DFT results

- SiO$_{2}$ in a low-density amorphous state, reaction Si-O + H2 → Si-H + H-O of one molecule with one Si-O bond, at a typical Si–O–Si linkage of 129°, breaking bond 1.62 Å, target Si bonded to 4 O, leaving O to 2 Si: transition-state theory on r2SCAN+rVV10 (remark: not checked against measurements; the glass is a bond-switching model; no tunnelling or back reaction) log10 prefactor (s⁻¹, incl. ZPE term, 900 °C) 9.9